Computed values

Q: What does r²SCAN give for RhFe3As8 (space group P2/m)?
A: The plasma frequency is 1.73 eV, the root-mean-square Fermi velocity is 2.91 ×10⁵ m/s, the resistivity–mean free path product (ρλ) is 56.5 ×10⁻¹⁶ Ω m², the minimum plasma frequency is 0.85 eV, the highest plasma frequency ω_p in any direction is 2.42 eV and the ρλ product along the best axis is 35.0 ×10⁻¹⁶ Ω m².

Task: estimate the r²SCAN result for GaF2 (space group C2/c).
Answer: E(VB) − E(VB−1) 1.33 eV

Q: What does r2SCAN with spin–orbit coupling give for CaHfB2O6 (space group R-3)?
A: The spin-orbit-induced spin splitting in the valence band is 0.00 meV, the valence-band linear Rashba/Dresselhaus spin-splitting coefficient is 0.00 eV Å, the conduction-band spin splitting Δ_c is 0.00 meV and the conduction-band spin-splitting coefficient α is 0.00 eV Å.

Task: estimate the r²SCAN result for Ti2Se3 (space group C2/m).
Answer: Bader partial charge averaged over Ti sites 1.60 e and Bader partial charge averaged over Se sites -1.07 e